{"compound": "amorphous InGaZnO4", "system": "O atom (bonded to 2 In and 1 Ga; 3.65 Å from the defect) at interstitial H (charge +1; as a hydroxyl; nearest metals Zn at 2.2 Å, Ga at 2.3 Å, In at 2.4 Å, In at 2.6 Å and Zn at 2.7 Å)", "method": "HSE06 on r2SCAN geometries", "remark": "such values missed their lab check; a learned potential made the glass; the sign means little, as η is near 1", "electric quadrupole coupling constant C_Q of the O-17 nucleus [MHz]": 4.77}